[r²SCAN+rVV10] H/Si₀.₅Ge₀.₅(100)-(2×1) with two H per dimer, one on each atom, C atom (in C3H7O; bonded to H, O and 2 C) of reacted acetone (turned into C3H7O (with H from the slab, on Si)), adsorbed at an areal density of 0.82/nm² (remark: one random arrangement of the alloy; other products may be lower): bond length C-H = 1.10 Å, bond length C-O = 1.45 Å, bond length C-C = 1.51 Å, height above the adsorbate-free surface's top heavy atom = 1.9 Å
[r²SCAN+rVV10] amorphous SiO₂ with a surface Si-CH₃ density of 4.1 nm⁻², C atom (in a molecule with no bond to the surface; bonded to 2 H, O and C; one of 3 alike) of intact adsorbed (3-aminopropyl)triethoxysilane, adsorbed at an areal density of 0.69/nm² (remark: one small patch, and a learned potential made the glass): bond length C-H = 1.10 Å, bond length C-O = 1.42 Å, bond length C-C = 1.51 Å, height above the adsorbate-free surface's top heavy atom = 3.1 Å
[r²SCAN+rVV10] F-terminated Si(100)-(2×1) (one F per dimer atom), C atom (in C2H6Ga; bonded to 3 H and Ga; one of 2 alike) of reacted GaMe3 (split into C2H6Ga (on Si) and CH3 (on Si)), adsorbed at an areal density of 0.85/nm² (remark: other products may be lower): bond length C-H = 1.09 Å, bond length C-Ga = 1.95 Å, height above the adsorbate-free surface's top heavy atom = 1.8 Å
[r²SCAN+rVV10] Ir(111) slab with a p(2×2) array of O adatoms in threefold fcc positions (¼ monolayer), C atom (in C2H5; bonded to 2 H and C, and to O of the surface) of reacted AlEt3 (split into C4H10Al (on Ir and O) and C2H5 (on O)), adsorbed at an areal density of 0.98/nm² (remark: other products may be lower): bond length C-H = 1.10 Å, bond length C-C = 1.51 Å, bond length C-O (to the surface) = 1.43 Å, height above the adsorbate-free surface's top heavy atom = 1.9 Å
[r²SCAN+rVV10] hydroxylated m-ZrO₂(1̄11) at a bridging OH coverage of 4.5 nm⁻², C atom (in C4H12NSi; bonded to 3 H and C; one of 2 alike) of the adsorbed product of the step O-H* + SiH2(NEt2)2 → O-SiH2(NEt2)* + HNEt2, adsorbed at an areal density of 0.75/nm² (remark: the product may have lower forms): bond length C-H = 1.09 Å, bond length C-C = 1.52 Å, height above the adsorbate-free surface's top heavy atom = 2.2 Å
[r²SCAN+rVV10] adsorbate-free Ru(0001), C atom (bonded to H, 2 C and Hf; one of 5 alike) of intact adsorbed HfCp(NMe2)3, adsorbed at an areal density of 0.99/nm²: bond length C-H = 1.08 Å, shortest bond length C-C = 1.40 Å, longest bond length C-C = 1.42 Å, bond length C-Hf = 2.63 Å, height above the adsorbate-free surface's top heavy atom = 5.1 Å
[r²SCAN+rVV10] bare Co(0001), C atom (bonded to H and 2 C; one of 3 alike) of intact adsorbed benzene, coverage 1.19 per nm²: bond length C-H = 1.09 Å, bond length C-C = 1.44 Å, height above the adsorbate-free surface's top heavy atom = 2.0 Å
[r²SCAN+rVV10] hydroxylated anatase TiO2(001), with 4.7 terminal OH per nm², C atom (in C4H12N, which has no bond to the surface; bonded to 3 H and C) of reacted BuNH2 (turned into C4H12N (with H from the slab, with no bond to the surface)), coverage 0.78 per nm² (remark: the real surface's full reconstruction is left out; other products may be lower): bond length C-H = 1.09 Å, bond length C-C = 1.52 Å, height above the adsorbate-free surface's top heavy atom = 2.3 Å